Calculated properties

(001) Al1 Co2 Cu2 surface [No. 139], 14.2 Å slab by HISS (remark: doubtful: it includes the strain energy of another functional's geometry) -> surface energy γ 0.83 J/m^2
SrMgAg [P4/nmm], (100) surface, 4.5 Å film by HSE -> mean density of states in a window of roughly ±0.2 eV centred on E_F 0.511 states/eV per atom